DFT results

r2SCAN meta-GGA predicts that a Ga atom (bonded to 4 O; 1.98 Å from the defect) at an O vacancy (charge 0; the missing O was bonded to 2 Ga and 1 Zn; nearest metals Ga at 1.4 Å, Zn at 1.8 Å, Ga at 2.0 Å, Zn at 3.1 Å and Zn at 3.2 Å) in non-crystalline Ga-Zn oxide of metal composition Ga:Zn = 1:1 (remark: not checked against measurements; a learned potential made the glass; with the core hole its sign may differ) has an initial-state Ga 1s binding energy relative to the average for gallium in the defect-free film of 0.18 eV and a Ga 1s binding energy shift in the initial-state approximation, relative to the same atom without the defect of 0.53 eV. r2SCAN meta-GGA predicts that a Ga atom (bonded to 4 O; to 5 O without the defect; 2.53 Å from the defect) at an O vacancy (charge +2; the missing O was bonded to 3 Ga; nearest metals Ga at 1.8 Å, Ga at 2.3 Å, Ga at 2.4 Å, Ga at 2.5 Å and In at 3.5 Å) in amorphous In-Ga oxide (In:Ga = 1:5) (remark: not checked against measurements; a learned potential made the glass; without the cell's charged background, about 0.2 eV higher per unit of positive charge; with the core hole its sign may differ) has an initial-state Ga 1s binding energy relative to the average for gallium in the defect-free film of -0.05 eV and a Ga 1s binding energy shift in the initial-state approximation, relative to the same atom without the defect of 0.20 eV. r2SCAN meta-GGA gives a Ga atom (bonded to 4 O; 2.82 Å from the defect) at interstitial H (charge -1; as a hydroxyl; nearest metals Ga at 2.3 Å, Zn at 2.4 Å, Zn at 2.7 Å, In at 2.8 Å and Ga at 2.8 Å) in amorphous indium gallium zinc oxide with an atomic ratio of In:Ga:Zn = 1:3:2 (remark: not checked against measurements; a learned potential made the glass; metals trap two of the electrons, and in HSE06 such forms are almost never as stable as charge +1; includes a lasting rearrangement of the glass; without the cell's charged background, about 0.2 eV higher per unit of positive charge; with the core hole its sign may differ) an initial-state Ga 1s binding energy relative to the average for gallium in the defect-free film of 0.19 eV and a Ga 1s binding energy shift in the initial-state approximation, relative to the same atom without the defect of 0.23 eV. r2SCAN meta-GGA predicts that a Ga atom (bonded to 5 O; 3.13 Å from the defect) at an O vacancy (charge +2; the missing O was bonded to 3 Ga; nearest metals Ga at 1.9 Å, Ga at 1.9 Å, Ga at 2.0 Å, Ga at 3.1 Å and Ga at 3.2 Å) in Ga₂O₃ in the amorphous state (remark: not checked against measurements; a learned potential made the glass; without the cell's charged background, about 0.2 eV higher per unit of positive charge; with the core hole its sign may differ) has an initial-state Ga 1s binding energy relative to the average for gallium in the defect-free film of -0.27 eV and a Ga 1s binding energy shift in the initial-state approximation, relative to the same atom without the defect of 0.11 eV. r2SCAN meta-GGA gives a Ga atom (bonded to 5 O; 3.74 Å from the defect) at interstitial H (charge +1; as a hydroxyl; nearest metals Ga at 2.5 Å, Ga at 2.5 Å, Ga at 2.8 Å, Zn at 3.1 Å and Zn at 3.3 Å) in non-crystalline Ga-Zn oxide of metal composition Ga:Zn = 5:1 (remark: not checked against measurements; a learned potential made the glass; without the cell's charged background, about 0.2 eV higher per unit of positive charge; with the core hole its sign may differ) an initial-state Ga 1s binding energy relative to the average for gallium in the defect-free film of 0.47 eV and a Ga 1s binding energy shift in the initial-state approximation, relative to the same atom without the defect of 0.09 eV. r2SCAN meta-GGA gives a Ga atom (bonded to 5 O; 3.91 Å from the defect) at an O vacancy (charge 0; the missing O was bonded to 1 In and 3 Ga; nearest metals Ga at 1.5 Å, Ga at 2.0 Å, Ga at 2.4 Å, In at 2.5 Å and Ga at 3.2 Å) in amorphous indium gallium zinc oxide with an atomic ratio of In:Ga:Zn = 1:4:1 (remark: not checked against measurements; a learned potential made the glass; with the core hole its sign may differ) an initial-state Ga 1s binding energy relative to the average for gallium in the defect-free film of -0.13 eV and a Ga 1s binding energy shift in the initial-state approximation, relative to the same atom without the defect of -0.02 eV. r2SCAN meta-GGA gives a Ga atom (bonded to 4 O; to 5 O without the defect; 2.02 Å from the defect) at an O vacancy with one H 2.3 Å away (charge +1; as H on metal; the missing O was bonded to 1 In, 1 Ga and 2 Zn; the metals nearest to the vacant site are Ga at 2.0 Å, Zn at 2.2 Å, Zn at 2.4 Å, In at 3.0 Å and Ga at 3.1 Å) in InGaZnO₄ in the amorphous state (remark: not checked against measurements; a learned potential made the glass; without the cell's charged background, about 0.2 eV higher per unit of positive charge; with the core hole its sign may differ) an initial-state Ga 1s binding energy relative to the average for gallium in the defect-free film of 0.19 eV and a Ga 1s binding energy shift in the initial-state approximation, relative to the same atom without the defect of 0.30 eV. r2SCAN meta-GGA predicts that a Ga atom (bonded to 5 O; 3.50 Å from the defect) at interstitial H (charge +1; as a hydroxyl; nearest metals In at 2.3 Å, In at 2.6 Å, In at 2.7 Å, In at 2.7 Å and Ga at 3.0 Å) in non-crystalline In-Ga oxide of metal composition In:Ga = 2:1 (remark: not checked against measurements; a learned potential made the glass; without the cell's charged background, about 0.2 eV higher per unit of positive charge; with the core hole its sign may differ) has an initial-state Ga 1s binding energy relative to the average for gallium in the defect-free film of -0.05 eV and a Ga 1s binding energy shift in the initial-state approximation, relative to the same atom without the defect of -0.04 eV. r2SCAN meta-GGA gives a Ga atom (bonded to 4 O; 3.59 Å from the defect) at two interstitial H from a split H2 (charge 0; as one H on metal and a hydroxyl; the metals nearest to either H are In at 1.9 Å, In at 2.4 Å, Ga at 2.4 Å, In at 2.5 Å and In at 2.9 Å) in non-crystalline In-Ga oxide of metal composition In:Ga = 3:1 (remark: not checked against measurements; a learned potential made the glass; with the core hole its sign may differ) an initial-state Ga 1s binding energy relative to the average for gallium in the defect-free film of -0.05 eV and a Ga 1s binding energy shift in the initial-state approximation, relative to the same atom without the defect of -0.01 eV. r2SCAN meta-GGA gives a Ga atom (bonded to 5 O; 3.61 Å from the defect) at interstitial H (charge -1; as a hydroxyl; nearest metals Zn at 2.4 Å, Zn at 2.6 Å, Zn at 2.6 Å, Zn at 2.6 Å and Zn at 2.7 Å) in non-crystalline Ga-Zn oxide of metal composition Ga:Zn = 1:2 (remark: not checked against measurements; a learned potential made the glass; metals trap two of the electrons, and in HSE06 such forms are almost never as stable as charge +1; includes a lasting rearrangement of the glass; without the cell's charged background, about 0.2 eV higher per unit of positive charge; with the core hole its sign may differ) an initial-state Ga 1s binding energy relative to the average for gallium in the defect-free film of -0.11 eV and a Ga 1s binding energy shift in the initial-state approximation, relative to the same atom without the defect of 0.07 eV. r2SCAN meta-GGA predicts that a Ga atom (bonded to 4 O; 3.86 Å from the defect) at an O vacancy (charge 0; the missing O was bonded to 2 Ga and 1 Zn; nearest metals Ga at 1.5 Å, Ga at 1.5 Å, Zn at 2.3 Å, Ga at 2.9 Å and Ga at 3.3 Å) in non-crystalline Ga-Zn oxide of metal composition Ga:Zn = 2:1 (remark: not checked against measurements; a learned potential made the glass; with the core hole its sign may differ) has an initial-state Ga 1s binding energy relative to the average for gallium in the defect-free film of -0.09 eV and a Ga 1s binding energy shift in the initial-state approximation, relative to the same atom without the defect of 0.07 eV. r2SCAN meta-GGA predicts that a Ga atom (bonded to 4 O; 3.56 Å from the defect) at an O vacancy holding two H (charge 0; as two H on metals; the missing O was bonded to 2 In and 2 Ga; nearest metals Ga at 1.6 Å, Ga at 1.9 Å, In at 2.9 Å, In at 3.4 Å and In at 3.5 Å) in amorphous indium gallium zinc oxide with an atomic ratio of In:Ga:Zn = 3:2:1 (remark: not checked against measurements; a learned potential made the glass; includes a lasting rearrangement of the glass; with the core hole its sign may differ) has an initial-state Ga 1s binding energy relative to the average for gallium in the defect-free film of 0.47 eV and a Ga 1s binding energy shift in the initial-state approximation, relative to the same atom without the defect of 0.25 eV. r2SCAN meta-GGA gives a Ga atom (bonded to 4 O; 3.03 Å from the defect) at interstitial H (charge -1; as a hydroxyl; nearest metals Ga at 2.5 Å, In at 2.7 Å, Ga at 2.8 Å, Ga at 3.0 Å and In at 3.1 Å) in non-crystalline In-Ga oxide of metal composition In:Ga = 1:2 (remark: not checked against measurements; a learned potential made the glass; metals trap two of the electrons, and in HSE06 such forms are almost never as stable as charge +1; without the cell's charged background, about 0.2 eV higher per unit of positive charge; with the core hole its sign may differ) an initial-state Ga 1s binding energy relative to the average for gallium in the defect-free film of 0.43 eV and a Ga 1s binding energy shift in the initial-state approximation, relative to the same atom without the defect of -0.07 eV. r2SCAN meta-GGA gives a Ga atom (bonded to 4 O; 2.87 Å from the defect) at interstitial H (charge -1; as H on metal; nearest metals In at 1.9 Å, In at 2.2 Å, Ga at 2.9 Å, Zn at 2.9 Å and In at 3.1 Å) in amorphous indium gallium zinc oxide with an atomic ratio of In:Ga:Zn = 10:1:1 (remark: not checked against measurements; a learned potential made the glass; usually not the lowest form at this charge; without the cell's charged background, about 0.2 eV higher per unit of positive charge; with the core hole its sign may differ) an initial-state Ga 1s binding energy relative to the average for gallium in the defect-free film of 0.15 eV and a Ga 1s binding energy shift in the initial-state approximation, relative to the same atom without the defect of 0.11 eV. r2SCAN meta-GGA gives a Ga atom (bonded to 4 O; 3.37 Å from the defect) at an O vacancy holding one H (charge +1; as H on metal; the missing O was bonded to 3 In and 1 Zn; nearest metals Zn at 1.9 Å, In at 2.1 Å, In at 2.2 Å, In at 2.8 Å and Zn at 3.0 Å) in amorphous indium gallium zinc oxide with an atomic ratio of In:Ga:Zn = 5:1:3 (remark: not checked against measurements; a learned potential made the glass; without the cell's charged background, about 0.2 eV higher per unit of positive charge; with the core hole its sign may differ) an initial-state Ga 1s binding energy relative to the average for gallium in the defect-free film of 0.31 eV and a Ga 1s binding energy shift in the initial-state approximation, relative to the same atom without the defect of 0.00 eV. r2SCAN meta-GGA gives a Ga atom (neighbours O at 1.81, 1.86, 1.86 and 1.90 Å; nearest metal Ga at 2.94 Å) in amorphous In-Ga-Zn oxide (In:Ga:Zn = 2:3:1) (defect-free, quenched sample 8) (remark: not checked against measurements; a learned potential made the glass) an initial-state Ga 1s binding energy relative to the average for gallium in the defect-free film of 0.31 eV. r2SCAN meta-GGA predicts that a Ga atom (neighbours O at 1.82, 1.83, 1.88 and 1.90 Å; nearest metal Ga at 2.84 Å; 2.56 Å from the defect) at interstitial H (charge +1; as a hydroxyl; nearest metals Ga at 2.4 Å, Ga at 2.5 Å, Ga at 2.5 Å, Ga at 2.6 Å and In at 3.2 Å) in non-crystalline In-Ga oxide of metal composition In:Ga = 1:1 (remark: not checked against measurements; a learned potential made the glass; without the cell's charged background, about 0.2 eV higher per unit of positive charge; with the core hole its sign may differ) has an initial-state Ga 1s binding energy relative to the average for gallium in the defect-free film of 0.18 eV and a Ga 1s binding energy shift in the initial-state approximation, relative to the same atom without the defect of 0.24 eV. r2SCAN meta-GGA predicts that a Ga atom (bonded to 4 O; 3.43 Å from the defect) at an O vacancy holding one H (charge -1; as H on metal; the missing O was bonded to 1 In and 2 Zn; nearest metals Zn at 1.8 Å, Zn at 2.0 Å, In at 2.1 Å, In at 3.3 Å and Ga at 3.4 Å) in amorphous indium gallium zinc oxide with an atomic ratio of In:Ga:Zn = 3:1:2 (remark: not checked against measurements; a learned potential made the glass; it may ionize in a larger cell; metals trap two of the electrons, and in HSE06 such forms are almost never as stable as charge +1; without the cell's charged background, about 0.2 eV higher per unit of positive charge; with the core hole its sign may differ) has an initial-state Ga 1s binding energy relative to the average for gallium in the defect-free film of 0.24 eV and a Ga 1s binding energy shift in the initial-state approximation, relative to the same atom without the defect of -0.04 eV. r2SCAN meta-GGA gives a Ga atom (bonded to 4 O; 3.61 Å from the defect) at an O vacancy (charge 0; the missing O was bonded to 3 In; nearest metals In at 1.5 Å, In at 2.2 Å, In at 2.6 Å, In at 3.5 Å and Zn at 3.5 Å) in amorphous In-Ga-Zn oxide (In:Ga:Zn = 5:1:6) (remark: not checked against measurements; a learned potential made the glass; includes a lasting rearrangement of the glass; with the core hole its sign may differ) an initial-state Ga 1s binding energy relative to the average for gallium in the defect-free film of 0.35 eV and a Ga 1s binding energy shift in the initial-state approximation, relative to the same atom without the defect of 0.09 eV. r2SCAN meta-GGA gives a Ga atom (neighbours O at 1.82, 1.82, 1.86 and 1.88 Å; nearest metal In at 2.95 Å) in amorphous In-Ga-Zn oxide (In:Ga:Zn = 1:1:2) (defect-free, quenched sample 7) (remark: not checked against measurements; a learned potential made the glass) an initial-state Ga 1s binding energy relative to the average for gallium in the defect-free film of -0.14 eV. r2SCAN meta-GGA gives a Ga atom (bonded to 4 O; 3.80 Å from the defect) at an O vacancy holding two H (charge 0; as two H on metals; the missing O was bonded to 4 In; nearest metals In at 2.1 Å, In at 2.2 Å, In at 2.4 Å, In at 2.6 Å and In at 3.8 Å) in amorphous In-Ga-Zn oxide (In:Ga:Zn = 3:1:1) (remark: not checked against measurements; a learned potential made the glass; the structure isn't a minimum in HSE06; with the core hole its sign may differ) an initial-state Ga 1s binding energy relative to the average for gallium in the defect-free film of 0.42 eV and a Ga 1s binding energy shift in the initial-state approximation, relative to the same atom without the defect of 0.06 eV.